Calculated properties

DFT-r2SCAN run on an O vacancy holding one H in amorphous In-Ga-Zn oxide (In:Ga:Zn = 1:1:2) (remark: a learned potential made the glass; not checked against measurements) finished: std. dev. over sites of the lowest single-hop barrier, H from metal to hydroxyl, charge +1 = 0.30 eV, standard deviation of the minimum single-jump activation energy across sites (H hopping among metals, charge +1) = 0.71 eV
r2SCAN+rVV10 run on HCl adsorbed on α-cristobalite SiO2(101) with 4.9 Cl per nm², molecular adsorbate, areal density 0.61 nm⁻² finished: E_def(surface) = 0.03 eV, energy cost of distorting the adsorbate from its free geometry to its adsorbed geometry = 0.00 eV, adsorbate-slab interaction energy, excluding deformation energies = -0.22 eV, nonlocal dispersion contribution to the adsorption energy = -0.13 eV, ΔZPVE upon adsorption = 0.03 eV, ω_max of the adsorbate (harmonic) = 2857 cm⁻¹
ωB97M(2)//PBE0-D3(BJ) run on gas-phase reaction MgEtCl → MgCl + Et (remark: not checked against measurements) finished: BDE at 298 K = 231.4 kJ mol⁻¹
transition-state theory on r2SCAN+rVV10 run on borophosphosilicate glass (Si28B6P4O75, B:P:Si = 3:2:14), reaction P=O + NH3 → P(NH2)-OH of one molecule with one P=O bond, representative site with d(P=O) = 1.45 Å, nearest-neighbour O at 1.45, 1.56, 1.57 and 1.58 Å from the attacked P, =O atom bound to 1 P (remark: not checked against measurements; the glass is a bond-switching model; no tunnelling or back reaction) finished: pre-exponential factor including the ZPE term at 900 °C (log10 of the value in s⁻¹) = 11.0
ωB97M(2)//PBE0-D3(BJ) run on gas-phase reaction [SnI4]2 → 2 SnI4 (remark: the dimer is a loose pair) finished: enthalpy change of dissociation at 298 K = 19.7 kJ mol⁻¹
optB88-vdW//rev-vdW-DF2 run on the reaction WOF4* + AlH3* → AlH3F* + WOF3* on W(110) (remark: this method puts whole depositions too far uphill) finished: reaction energy for separately adsorbed reactants and products = -1.71 eV
optB88-vdW//rev-vdW-DF2 run on elementary step CH3CHOH* + * → CH2CHOH* + H* on Cu(111) (remark: not checked against measurements) finished: reaction energy for separately adsorbed reactants and products = 0.00 eV
DFT-HSE06 run on beta-silicon nitride, Ag_i defect, minimum-energy configuration at every charge state (remark: not checked against measurements) finished: charge-state +1 relaxation volume, Fermi level pinned to the valence band edge = 4.1 Å3, Ω_rel for q = +1 with EF at the conduction-band minimum = 6.3 Å3, rate of change of the formation energy with equibiaxial tensile strain in (001), charge +1, Fermi level at the top of the valence band = -167 meV/%, strain derivative of the defect formation energy under uniaxial tension along [100], charge state +1, Fermi level at the VBM = -48 meV/%
r2SCAN with semicore states run on amorphous InGaZnO4 quenched at 270 K/ps, Zn atom (bonded to 3 O at 1.88 to 1.94 Å), pristine structure from quench run 6 (remark: such values missed their lab check; a learned potential made the glass) finished: ⁶⁷Zn NQCC (C_Q) = 50.9 MHz
PBEsol (partly with r2SCAN force constants) + T-matrix and Boltzmann transport run on zinc-blende AlAs (F-43m), interstitial Si, charge +2, no free-carrier scattering, 1e20 defects/cm³, 300 K, relaxation-time approximation (remark: the same calculation in r2SCAN missed its lab check on dopants that give free carriers; the defect's scattering is probably a little low) finished: frequency below which phonons contribute 50% of κL = 1.3 THz, MFP below which phonons contribute 50% of the lattice thermal conductivity = 380 nm
r2SCAN on r2SCAN+rVV10 geometries run on a-Si:H supercell of composition H12Si108 (hydrogen atomic fraction 10%), one H2 molecule, most stable location in one simulation box, center-to-nearest-atom distance in undisturbed glass: 2.32 Å, shortest H···H contact: 2.17 Å (remark: not checked against measurements; a learned potential made the glass) finished: ΔE_sol (free gas → dissolved state, negative if exothermic) = 0.03 eV
r2SCAN ΔSCF on r2SCAN+rVV10 geometries run on surface-hydroxylated m-HfO2(-111) (2.3 OH_t and 2.3 OH_br per nm²), N atom (bonded to 2 C and Hf; accepting an H bond from O; one of 2 alike) of intact adsorbed HfCp(NMe2)3, θ = 0.76 nm⁻² (remark: its lab check passed, but had no case like this) finished: N 1s core-level binding energy (CLBE, from the surface's pre-adsorption vacuum level, aligned to one measured peak) = 403.13 eV
rev-vdW-DF2 run on elementary step MoOI2* + * → MoI2* + O* on Mo(110) (remark: this method puts whole depositions too far uphill; a bond is so stretched that an adsorbate may be little more than its pieces) finished: reaction energy for separately adsorbed reactants and products = -0.53 eV
DD-RSH-CAM run on monoclinic zirconia (P2_1/c, #14), Sb_Zr defect (remark: this method missed its lab check) finished: maximum stable charge state, q_max = 1 e, lowest stable charge state = -1 e
r2SCAN+rVV10 run on OH-terminated α-Al2O3(0001) with 15.3 bridging OH nm⁻², band of the rock of CH3 bonded to Si (mixed with the bend of OH bonded to two Al; the higher in wavenumber of 2 such; 4 modes per cell) at the reacting site after the step O-H* + SiMe2(NMe2)2 → O-SiMe2(NMe2)* + HNMe2, 1.4 nm² supercell (remark: not checked against measurements; the product may have lower forms) finished: IR intensity per cell with the field normal to the surface = 12 km/mol
ωB97M-V/SMD//B3LYP-D4 with no outer waters run on aqueous [Ga(C2O4)(OH)(H2O)3] complex, octahedral, singlet, ligand bound by 2 carboxyl O; ligand, in any protonation state: oxalate finished: lowest Ga–O(carboxyl) Wiberg bond index = 0.42, largest Wiberg bond index between Ga and a carboxyl O of the ligand = 0.43, Wiberg bond order of the Ga–hydroxide bond = 0.67, minimum Ga–water Wiberg bond order = 0.32, maximum Ga–OH₂ Wiberg bond index = 0.33
r2SCAN+rVV10 run on monoclinic (P21/c) ZrO2 with Gd on 3.12% of the cation sites, Sc on 3.12% of the cation sites and compensating vacancies on 1.56% of the O sites, stress-free, one quasi-random Zr30GdScO63 cell finished: mean static k value at fixed strain = 19.5, lowest eigenvalue of the clamped static dielectric tensor = 16.2, intermediate principal static dielectric constant at constant strain = 20.5, greatest principal value of the static relative permittivity tensor at zero strain change = 22.0
DFT-HSE06 run on silicon-I, Sb_Si–Zn_Si complex, charge 0, spin 1/2, about Cs symmetry, nucleus: Si with 1 Zn at 2.32 Å and 3 Si at 2.33 to 2.34 Å, 4.01 Å from the atom with the most spin (remark: probably depends on the cell's size; rough, as it's sensitive to the k-mesh; the isotropic part lacks core polarization) finished: ²⁹Si principal hyperfine coupling constant (smallest in magnitude) = 8.73 MHz, intermediate-magnitude principal value of the ²⁹Si hyperfine tensor = 11.6 MHz, ²⁹Si A-tensor eigenvalue of greatest magnitude = 12.4 MHz
DFT-HSE06 run on interstitially incorporated O2 molecule in amorphous indium-zinc oxide (In:Zn molar ratio of 2:1), at a site beside a void where it rests at charge 0 as a triplet O2 molecule, with O bonded to Zn at 2.18 Å, In at 2.62 Å, and O bonded to In at 2.59 Å (remark: a learned potential made the glass; not checked against measurements, and a related check on crystals missed; one site in one model; includes a lasting rearrangement of the glass) finished: effective Hubbard correlation energy U of the defect = 0.96 eV
DFT-r2SCAN run on AlN (P63mc), ordered alloy with Y on 1 of 4 Al sites, wurtzite structure, neutral Al3YN4 cell of symmetry P3m1, Y fills whole (0001) planes, in tension along [0001], other stresses relaxed finished: elastic strain energy per atom under a tensile strain of 1% = 1.0 meV/atom, elastic strain energy per atom under a tensile strain of 2.5% = 6.5 meV/atom, elastic strain energy per atom under a tensile strain of 5% = 26.4 meV/atom, elastic strain energy per atom under a tensile strain of 7.5% = 59.2 meV/atom, elastic strain energy per atom under a tensile strain of 10% = 103.3 meV/atom, elastic strain energy per atom under a tensile strain of 12.5% = 156.0 meV/atom
DFT-r2SCAN run on a-InGaZnO (In:Ga:Zn = 3:1:2), O atom (bonded to 3 In; 3.43 Å from the defect) at an O vacancy (charge +2; the missing O was bonded to 3 In and 1 Zn; nearest metals In at 2.4 Å, In at 2.5 Å, In at 2.6 Å, Zn at 2.8 Å and In at 3.5 Å) (remark: not checked against measurements; a learned potential made the glass; without the cell's charged background, about 0.2 eV higher per unit of positive charge; with the core hole its sign may differ) finished: initial-state O 1s core-level shift (CLS) from the mean O binding energy in the defect-free film = -0.53 eV, O 1s binding energy shift without final-state effects, relative to the same atom in the absence of the defect = 0.13 eV
spin-polarized r2SCAN+rVV10 on geometries relaxed without spin run on tetragonal-phase (P4mm) BaTiO3(001) with RuO2-terminated SrRuO3(001) top and bottom contacts shorted together, 17 cation planes thick, ending in BaO, cubic perovskite SrRuO3 strained to fit the film, abrupt single-domain model, with Sr in place of all the outermost cations at its top interface (remark: not checked against measurements) finished: energy of the up-polarized state relative to the down-polarized state = -0.02 J m⁻²
r2SCAN on r2SCAN+rVV10 geometries run on phosphosilicate glass with one P to eight Si (modelled as Si32P4O74), reaction P-O + NH3 → P-NH2 + H-O of one molecule with one P-O bond, at one 1.57 Å bond picked as typical, with the attacked P bonded to 4 O, and the leaving O to 1 P and 1 Si at an angle of 134° to the bond (remark: not checked against measurements; the glass is a bond-switching model) finished: pre-reactive complex energy relative to the separated reactants (free molecule and empty glass) = -0.22 eV
r2SCAN + one-dimensional multiphonon theory with HSE06 coupling run on 4H-silicon carbide, O_C–V_Si complex, at the h site of C and the k site of Si, spin moment 1 μB in charge state +1 and 2 μB in charge state 0 (remark: may be a broken-symmetry spin state; other routes probably dominate; such values missed their lab check badly, and real capture can be far faster) finished: direct nonradiative multiphonon hole capture cross section at room temperature, initial charge state 0 = 1.2e-17 cm²